| Formula | Symmetry | Functional | Result |
|---|---|---|---|
| CuAgBiO₃ | Pc, No. 7 | r2SCANh | mean atomic volume 14.0 Å^3/atom |
| Sc₆Al₂CO | Fm3̄m, No. 225 | PBEsol | average DOS within approximately ±0.4 eV of the Fermi level 0.454 states/eV per atom |